Simulation summary

Q: What does r2SCAN+rVV10 give for a gain peak (mostly the antisymmetric N-H stretch of hydrogen-bonded NH2 bonded to Si) in the infrared difference spectrum (after less before, reacting groups only, field normal to the surface, 20 cm-1 line width) of the step N-H* + Hf(NEtMe)4 → N-Hf(NEtMe)3* + HNEtMe on α-cristobalite SiO2(101) surface with 4.9 NH2/nm² (1.6 nm² cell) (remark: not checked against measurements; one of several forms of this termination; the product may have lower forms)?
A: The ΔIIR gained per cell (equal-height single line) is 33 km/mol.

Task: estimate the DFT (r2SCAN) result for an In atom (bonded to 5 O; 3.64 Å from the defect) at an O vacancy holding one H (charge +1; as H on metal; the missing O was bonded to 1 In and 2 Ga; nearest metals Ga at 1.8 Å, Ga at 1.8 Å, In at 2.2 Å, Zn at 3.4 Å and In at 3.4 Å) in amorphous InGaZnO4 of low density (5.53 g/cm³) (remark: not checked against measurements; a learned potential made the glass; without the cell's charged background, about 0.2 eV higher per unit of positive charge; with the core hole its sign may differ).
Answer: initial-state In 1s core-level binding energy shift relative to the In average in the defect-free film -0.28 eV and change in the atom's initial-state In 1s binding energy on introducing the defect 0.01 eV